Calculated properties

* baddeleyite-type HfO2, pair made of carbon incorporated on the oxygen sublattice and lanthanum incorporated on the hafnium sublattice, on the O site with 4 Hf neighbours at a mean 2.20 Å, net spin 0 μB at charge -1 and 1 μB at charge -2, in a metastable form at charge -1: r2SCAN (remark: a lower electronic state was found; such values missed their lab check) emission width at 0 K (electron capture at charge -1) 0.45 eV
* 4H-SiC, pair made of a carbon interstitial and a carbon interstitial, net spin 1 μB at charge +1 and 0 μB at charge 0: r2SCAN (remark: such values missed their lab check) emission width at 0 K (electron capture at charge +1) 0.46 eV